[r2SCAN+rVV10 with independent particles and HSE06's gap] YAgTe2 (P-421m): polarization-dependent absorption edge shift = 0.27 eV, ion-clamped dielectric constant within the independent-particle approximation (IPA) = 9.29, optical absorption coefficient α at 589 nm = 2.49 per μm
[rev-vdW-DF2] Nb2AuAl3 (P4/mmm): ρ = 7.78 g/cm3, formation energy ΔEcp relative to the most competing phases = 156 meV per atom, density of states at the Fermi level = 0.38 per eV per atom